Computed values

## aqueous [Cr(NH3)2(H2O)4]³⁺ ion, geometry: octahedral, multiplicity: 4
B3LYP-D4/C-PCM with 12 explicit outer waters results
⟨r(Cr–NH₃)⟩: 2.069 angstrom
mean chromium–oxygen distance for inner-sphere water ligands: 2.007 angstrom
no. of H-bonds donated to outer H₂O: 9
number of hydrogen bonds donated to the solute by outer-shell water molecules: 1